Task: estimate the r2SCAN result for a (10-10)-oriented AlYMg surface (P-62m) (film thickness 6.3 Å).
Answer: density of states within about 0.2 eV of the Fermi level 0.983 states/eV per atom

Q: What does LDA give for Ga₂Zn₂MgBa (P-3m1)?
A: The density of states within about 0.2 eV of the Fermi level is 0.448 states/eV per atom.